DFT results

At the r2SCAN+rVV10//rev-vdW-DF2 level, the reaction Si2H6* → 2 SiH3* on Rh(211) precovered with 1.7 hfac per nm² (1.78 nm² cell, hfac: hexafluoroacetylacetonate) (remark: the same calculation in rev-vdW-DF2 missed its lab check on clean surfaces' barriers; an adsorbed state may be short-lived; only a state on top of the layer, and a chemisorbed one may have been missed; it may split as it lands; the layer has a lower arrangement that the search missed; the layer rearranges into a higher form than its reference, and a lower one may exist; the search may have missed a lower arrangement of the layer; the path may rise further; only an estimate, as no saddle converged; the slab's lower magnetic state isn't used) shows an activation barrier from the adsorbed reactant of 0.08 eV.